Q: What does r2SCAN give for bcc sodium (-0.75% biaxial strain in the (111) plane)?
A: The resistivity times mean free path, ρλ (in the basal plane) is 14.21 10⁻¹⁶ Ω m², the resistivity times mean free path, ρλ (along c) is 14.20 10⁻¹⁶ Ω m² and the mean in-plane stress, positive in tension is -0.100 GPa.

Task: estimate the r2SCAN result for Mo2SnC (space group P-6m2) (on the lattice of Mo2GaC).
Answer: resistivity times mean free path, ρλ (in the basal plane) 6.332 10⁻¹⁶ Ω m² and resistivity times mean free path, ρλ (along c) 10.26 10⁻¹⁶ Ω m²

Task: estimate the r2SCAN result for Zr2AlC (space group R-3m, rhombohedral).
Answer: resistivity times mean free path, ρλ (in the basal plane) 14.20 10⁻¹⁶ Ω m² and resistivity times mean free path, ρλ (along c) 57.59 10⁻¹⁶ Ω m²

Q: What does r2SCAN give for Hf2NbAl (space group P4/mmm) (on the lattice of Hf2ZrAl)?
A: The resistivity times mean free path, ρλ (in the basal plane) is 15.33 10⁻¹⁶ Ω m² and the resistivity times mean free path, ρλ (along c) is 10.12 10⁻¹⁶ Ω m².

Q: What does r2SCAN give for Hf2TaIr (space group P4/mmm, tetragonal)?
A: The resistivity times mean free path, ρλ (in the basal plane) is 8.772 10⁻¹⁶ Ω m² and the resistivity times mean free path, ρλ (along c) is 23.46 10⁻¹⁶ Ω m².

Q: What does r2SCAN give for tetragonal diplatinum silicide?
A: The resistivity times mean free path, ρλ (in the basal plane) is 17.06 10⁻¹⁶ Ω m² and the resistivity times mean free path, ρλ (along c) is 6.241 10⁻¹⁶ Ω m².

Task: estimate the PBEsol result for Sr2RhGaN (space group P4/mmm, tetragonal).
Answer: resistivity times mean free path, ρλ (in the basal plane) 15.43 10⁻¹⁶ Ω m², resistivity times mean free path, ρλ (along c) 7.933 10⁻¹⁶ Ω m², Poisson's ratio (Hill average) 0.306, longitudinal speed of sound in a polycrystal 4.448 km/s, transverse speed of sound in a polycrystal 2.350 km/s and elastic Debye temperature 281.3 K

Q: What does r2SCAN give for HfZrAuZn (space group P4mm, tetragonal)?
A: The resistivity times mean free path, ρλ (in the basal plane) is 12.33 10⁻¹⁶ Ω m² and the resistivity times mean free path, ρλ (along c) is 19.04 10⁻¹⁶ Ω m².

Task: estimate the r2SCAN result for LaYPd2 (space group P4/mmm, tetragonal) (on the lattice of LaYAg2).
Answer: resistivity times mean free path, ρλ (in the basal plane) 10.70 10⁻¹⁶ Ω m² and resistivity times mean free path, ρλ (along c) 11.92 10⁻¹⁶ Ω m²

Task: estimate the r2SCAN result for Ti2GaP (space group R-3m, rhombohedral).
Answer: resistivity times mean free path, ρλ (in the basal plane) 23.07 10⁻¹⁶ Ω m² and resistivity times mean free path, ρλ (along c) 20.19 10⁻¹⁶ Ω m²

Task: estimate the PBEsol result for CaCdYZn (space group P4mm) (on the lattice of CaMgYZn).
Answer: resistivity times mean free path, ρλ (in the basal plane) 15.87 10⁻¹⁶ Ω m² and resistivity times mean free path, ρλ (along c) 17.02 10⁻¹⁶ Ω m²

Task: estimate the r2SCAN result for HfVAl2 (space group I4/mmm, tetragonal).
Answer: resistivity times mean free path, ρλ (in the basal plane) 12.84 10⁻¹⁶ Ω m² and resistivity times mean free path, ρλ (along c) 14.04 10⁻¹⁶ Ω m²

Task: estimate the PBEsol result for PtAl4Si (space group P4/mmm, tetragonal).
Answer: resistivity times mean free path, ρλ (in the basal plane) 17.39 10⁻¹⁶ Ω m², resistivity times mean free path, ρλ (along c) 19.36 10⁻¹⁶ Ω m², Poisson's ratio (Hill average) 0.302, longitudinal speed of sound in a polycrystal 5.766 km/s, transverse speed of sound in a polycrystal 3.070 km/s and elastic Debye temperature 394.5 K

Q: What does r2SCAN give for Y2InSe (space group R-3m)?
A: The resistivity times mean free path, ρλ (in the basal plane) is 21.65 10⁻¹⁶ Ω m² and the resistivity times mean free path, ρλ (along c) is 23.57 10⁻¹⁶ Ω m².

Q: What does r2SCAN give for TaAgZn2 (space group P4mm, tetragonal) (on the lattice of TaCuZn2)?
A: The resistivity times mean free path, ρλ (in the basal plane) is 10.45 10⁻¹⁶ Ω m² and the resistivity times mean free path, ρλ (along c) is 19.37 10⁻¹⁶ Ω m².

Task: estimate the PBEsol result for Pd5Sn (space group R32, rhombohedral).
Answer: resistivity times mean free path, ρλ (in the basal plane) 9.157 10⁻¹⁶ Ω m², resistivity times mean free path, ρλ (along c) 17.10 10⁻¹⁶ Ω m², Poisson's ratio (Hill average) 0.375, longitudinal speed of sound in a polycrystal 4.669 km/s, transverse speed of sound in a polycrystal 2.090 km/s and elastic Debye temperature 282.8 K

Q: What does N12 give for Sc2PN (space group R-3m, rhombohedral)?
A: The resistivity times mean free path, ρλ (in the basal plane) is 20.10 10⁻¹⁶ Ω m² and the resistivity times mean free path, ρλ (along c) is 38.06 10⁻¹⁶ Ω m².

Q: What does r2SCAN give for InGa (space group P-6m2, hexagonal)?
A: The resistivity times mean free path, ρλ (in the basal plane) is 7.092 10⁻¹⁶ Ω m² and the resistivity times mean free path, ρλ (along c) is 6.033 10⁻¹⁶ Ω m².

Task: estimate the r2SCAN result for Y2NO (space group R-3m, rhombohedral).
Answer: resistivity times mean free path, ρλ (in the basal plane) 12.20 10⁻¹⁶ Ω m² and resistivity times mean free path, ρλ (along c) 14.25 10⁻¹⁶ Ω m²

Q: What does r2SCAN give for TiPdPtAu (space group I-4m2, tetragonal)?
A: The resistivity times mean free path, ρλ (in the basal plane) is 18.78 10⁻¹⁶ Ω m² and the resistivity times mean free path, ρλ (along c) is 11.47 10⁻¹⁶ Ω m².

Q: What does PBEsol give for CaPdSi (space group P4/nmm, tetragonal)?
A: The resistivity times mean free path, ρλ (in the basal plane) is 9.779 10⁻¹⁶ Ω m², the resistivity times mean free path, ρλ (along c) is 29.92 10⁻¹⁶ Ω m², the Poisson's ratio (Hill average) is 0.279, the longitudinal speed of sound in a polycrystal is 4.963 km/s, the transverse speed of sound in a polycrystal is 2.750 km/s and the elastic Debye temperature is 336.5 K.

Task: estimate the PBEsol result for ScLaYAg (space group P4mm, tetragonal).
Answer: resistivity times mean free path, ρλ (in the basal plane) 10.11 10⁻¹⁶ Ω m², resistivity times mean free path, ρλ (along c) 17.52 10⁻¹⁶ Ω m², Poisson's ratio (Hill average) 0.270, longitudinal speed of sound in a polycrystal 3.617 km/s, transverse speed of sound in a polycrystal 2.030 km/s and elastic Debye temperature 227.9 K

Q: What does r2SCAN give for WMoRh2 (space group P4/mmm, tetragonal)?
A: The resistivity times mean free path, ρλ (in the basal plane) is 7.074 10⁻¹⁶ Ω m² and the resistivity times mean free path, ρλ (along c) is 9.099 10⁻¹⁶ Ω m².

Task: estimate the PBEsol result for Ti2Ag2C (space group R-3m).
Answer: resistivity times mean free path, ρλ (in the basal plane) 23.97 10⁻¹⁶ Ω m², resistivity times mean free path, ρλ (along c) 22.16 10⁻¹⁶ Ω m², Poisson's ratio (Hill average) 0.295, longitudinal speed of sound in a polycrystal 5.379 km/s, transverse speed of sound in a polycrystal 2.900 km/s and elastic Debye temperature 396.2 K

Task: estimate the PBEsol result for VCuAl (space group P4/nmm).
Answer: resistivity times mean free path, ρλ (in the basal plane) 8.079 10⁻¹⁶ Ω m², resistivity times mean free path, ρλ (along c) 52.34 10⁻¹⁶ Ω m², Poisson's ratio (Hill average) 0.274, longitudinal speed of sound in a polycrystal 6.580 km/s, transverse speed of sound in a polycrystal 3.669 km/s and elastic Debye temperature 516.4 K

Q: What does BEEF-vdW give for Ti2RhN (space group R-3m, rhombohedral)?
A: The resistivity times mean free path, ρλ (in the basal plane) is 6.873 10⁻¹⁶ Ω m² and the resistivity times mean free path, ρλ (along c) is 17.18 10⁻¹⁶ Ω m².

Task: estimate the r2SCAN result for ZrTiZn (space group I4mm, tetragonal).
Answer: resistivity times mean free path, ρλ (in the basal plane) 10.30 10⁻¹⁶ Ω m² and resistivity times mean free path, ρλ (along c) 17.30 10⁻¹⁶ Ω m²

Task: estimate the r2SCAN result for VMo3 (space group P4/mmm, tetragonal).
Answer: resistivity times mean free path, ρλ (in the basal plane) 8.010 10⁻¹⁶ Ω m² and resistivity times mean free path, ρλ (along c) 8.330 10⁻¹⁶ Ω m²

Q: What does r2SCAN give for Zr2PdN (space group R3m) (on the lattice of Ti2PdN)?
A: The resistivity times mean free path, ρλ (in the basal plane) is 11.60 10⁻¹⁶ Ω m² and the resistivity times mean free path, ρλ (along c) is 59.06 10⁻¹⁶ Ω m².

Task: estimate the PBEsol result for Y3PdAg2 (space group P4/mmm, tetragonal).
Answer: resistivity times mean free path, ρλ (in the basal plane) 10.64 10⁻¹⁶ Ω m², resistivity times mean free path, ρλ (along c) 12.32 10⁻¹⁶ Ω m², Poisson's ratio (Hill average) 0.335, longitudinal speed of sound in a polycrystal 4.112 km/s, transverse speed of sound in a polycrystal 2.047 km/s and elastic Debye temperature 243.2 K

Task: estimate the r2SCAN result for WNb2Al (space group P4/mmm, tetragonal).
Answer: resistivity times mean free path, ρλ (in the basal plane) 12.20 10⁻¹⁶ Ω m² and resistivity times mean free path, ρλ (along c) 19.41 10⁻¹⁶ Ω m²

Q: What does PBEsol give for BaMgCd (space group P-6m2, hexagonal) (on the lattice of BaMgAg)?
A: The resistivity times mean free path, ρλ (in the basal plane) is 16.29 10⁻¹⁶ Ω m² and the resistivity times mean free path, ρλ (along c) is 14.32 10⁻¹⁶ Ω m².